Computed values

compound	case	theory	remark	net GPC (Cu, 300 °C) [atoms/nm²]
thermal ALD of Cu on Cu(111) from Cu(hfac)2, then O3	doses: 10 Pa for 2 s then 100 Pa for 10 s, with 5 s purges, hfac: hexafluoroacetylacetonate	a mean-field microkinetic model on RPBE//rev-vdW-DF2 (worse than guessing on published processes)	this model missed its lab check; the growth of metal is probably false, as such processes give oxides; the precursor already loosens a ligand as it lands; the model has no sink for the precursor's carbon, so any that stays limits growth; saturation is unsure, as dense layers rebuild the surface; no growth of Cu, with solid Cu2O favoured; that may be false, as this functional puts deposition too far uphill	0.00